{"formula": "orthorhombic CrOCl", "sg": "Pmmn", "xc": "r²SCAN+rVV10", "exfoliation energy E_exf (dispersion term omitted) [meV/Å²]": 2.3}